r2SCAN on HSE06 geometries gives a $\mathrm{Se_{O}}$ center in monoclinic ZrO$_2$ (charge +1, spin 1/2, on the O site with 3 Zr at a mean 2.09 Å, about C1 symmetry, nucleus: O with 3 Zr at 2.09 to 2.18 Å, 3.04 Å from the atom with the most spin) (remark: this charge is never the stable one) a ¹⁷O quadrupole coupling constant of 1.38 MHz and a spin-up minus spin-down electron count in the atom's Voronoi cell of 0.028 electrons.

r2SCAN on HSE06 geometries predicts that the ($\mathrm{Ge_{Al}}$–$\mathrm{Ga_{Al}}$) defect complex in sapphire (Al$_2$O$_3$) (charge 0, spin 1/2, about C3 symmetry, nucleus: O with 2 Al at 1.84 to 1.85 Å, 1 Ga at 2.05 Å and 1 Ge at 2.12 Å, 2.12 Å from the atom with the most spin, mean of 3 alike) (remark: this charge is never the stable one) has a ¹⁷O quadrupole coupling constant of 2.25 MHz and a spin-up minus spin-down electron count in the atom's Voronoi cell of 0.063 electrons.

r2SCAN on HSE06 geometries gives the ($\mathrm{Ta_{Hf}}$–$\mathrm{Ga_{Hf}}$) defect complex in HfZrO$_4$ (Pc) (polar orthorhombic phase, Hf and Zr in alternate (001) planes, charge -1, spin 1/2, about C1 symmetry, nucleus: O with 1 Ta at 2.11 Å, 2 Zr at 2.13 to 2.26 Å and 1 Hf at 2.27 Å, 2.11 Å from the atom with the most spin) a ¹⁷O quadrupole coupling constant of 0.89 MHz and a spin-up minus spin-down electron count in the atom's Voronoi cell of 0.039 electrons.

DD-PBE0 on HSE06 geometries gives the ($\mathrm{Si_{Hf}}$–$\mathrm{F_{O}}$) defect complex in monoclinic HfO$_2$ (P2$_1$/c) (charge 0, spin 1/2, on the O site with 3 Hf at a mean 2.08 Å, about C1 symmetry, nucleus: O with 3 Hf at 2.09 to 2.16 Å, 2.49 Å from the atom with the most spin) (remark: the sign means little, as η is near 1) a ¹⁷O quadrupole coupling constant of 0.45 MHz.

r2SCAN on HSE06 geometries gives the ($\mathrm{Ti_{Hf}}$–$\mathrm{Al_{Si}}$) defect complex in hafnon (HfSiO$_4$) (charge +1, spin 1, about C1 symmetry, nucleus: O with 1 Si at 1.62 Å and 2 Hf at 2.11 to 2.35 Å, 2.71 Å from the atom with the most spin) a ¹⁷O quadrupole coupling constant of 2.80 MHz and a spin-up minus spin-down electron count in the atom's Voronoi cell of 0.055 electrons.

r2SCAN on HSE06 geometries gives F on O's site next to Zr on Y's site in cubic Y2O3 (Ia-3) (charge -1, spin 1/2, on the Y site with 6 O at a mean 2.28 Å, about C1 symmetry, nucleus: O with 4 Y at 2.22 to 2.30 Å, 4.07 Å from the atom with the most spin) a ¹⁷O quadrupole coupling constant of 0.99 MHz and a spin-up minus spin-down electron count in the atom's Voronoi cell of 0.069 electrons.

r2SCAN on HSE06 geometries gives a $\mathrm{Os_{Sn}}$ center in rutile SnO$_2$ (charge +3, spin 1/2, about D2h symmetry, nucleus: O with 3 Sn at 2.04 to 2.12 Å, 3.76 Å from the atom with the most spin, mean of 4 alike) a ¹⁷O quadrupole coupling constant of 6.84 MHz and a spin-up minus spin-down electron count in the atom's Voronoi cell of 0.021 electrons.

r2SCAN on HSE06 geometries predicts that the ($\mathrm{N_{O}}$–$\mathrm{Li_{Mg}}$) defect complex in B1 MgO (charge 0, spin 1, about C2v symmetry, nucleus: O with 6 Mg at 2.09 to 2.11 Å, 3.01 Å from the atom with the most spin, mean of 2 alike) has a ¹⁷O quadrupole coupling constant of -0.34 MHz and a spin-up minus spin-down electron count in the atom's Voronoi cell of -0.004 electrons.

HSE06 hybrid DFT gives the ($\mathrm{V_{In}}$–$\mathrm{Hf_{In}}$) defect complex in bixbyite In$_2$O$_3$ (charge -1, spin 1/2, on the In site with 6 O at a mean 2.18 Å and the In site with 6 O at a mean 2.19 Å, about C1 symmetry, nucleus: O with 4 In at 2.16 to 2.22 Å, 2.66 Å from the atom with the most spin) (remark: this charge is never the stable one; the sign means little, as η is near 1) a ¹⁷O quadrupole coupling constant of -1.35 MHz and an asymmetry parameter η of 0.98.

PBEsol on HSE06 geometries predicts that the ($\mathrm{N_{O}}$–$\mathrm{Ag_{Zn}}$) defect complex in B4 ZnO (charge +2, spin 1, about Cs symmetry, nucleus: O with 4 Zn at 1.91 to 2.06 Å, 4.68 Å from the atom with the most spin) (remark: the sign means little, as η is near 1) has a ¹⁷O quadrupole coupling constant of 1.33 MHz.

r2SCAN on HSE06 geometries predicts that the ($\mathrm{S_{O}}$–$\mathrm{Ge_{Si}}$) defect complex in low quartz (SiO$_2$) (charge +1, spin 1/2, about C1 symmetry, nucleus: O with 1 Si at 1.63 Å and 1 Ge at 1.72 Å, 3.0 Å from the atom with the most spin) has a ¹⁷O quadrupole coupling constant of -6.27 MHz and a spin-up minus spin-down electron count in the atom's Voronoi cell of 0.033 electrons.

r2SCAN on HSE06 geometries predicts that a $\mathrm{Fe_{Ge}}$ center in rutile GeO$_2$ (charge 0, spin 1, about D2h symmetry, nucleus: O with 1 Fe at 1.87 Å and 2 Ge at 1.87 to 1.91 Å, 1.87 Å from the atom with the most spin, mean of 4 alike) has a ¹⁷O quadrupole coupling constant of 7.07 MHz and a spin-up minus spin-down electron count in the atom's Voronoi cell of 0.039 electrons.

r2SCAN on HSE06 geometries gives the ($\mathrm{Sn_{Ga}}$–$\mathrm{Fe_{Ga}}$) defect complex in beta-Ga$_2$O$_3$ (charge +1, spin 5/2, on the Ga site with 6 O at a mean 2.00 Å and the Ga site with 6 O at a mean 2.00 Å, about C1 symmetry, nucleus: O with 2 Ga at 1.84 to 1.95 Å and 1 Fe at 1.93 Å, 1.93 Å from the atom with the most spin) a ¹⁷O quadrupole coupling constant of 3.94 MHz and a spin-up minus spin-down electron count in the atom's Voronoi cell of 0.176 electrons.